Simulation summary

Crystal & Space group & Case & Theory & Defect formation enthalpy ΔH$_{f}$ [eV] \\
\hline
Co$_{2}$Fe & No. 160 & neutral antisite Co on the Fe sublattice ($\mathrm{Co_{Fe}}$) (6-fold site), supercell of 24 atoms, under iron-rich conditions & PBEsol & -0.20 \\
Cs$_{2}$GeI$_{4}$ & No. 139 & neutral antisite I on the Ge sublattice ($\mathrm{I_{Ge}}$), 35-site supercell, all Δμ = 0 relative to the elemental phases & r2SCAN & 2.03 \\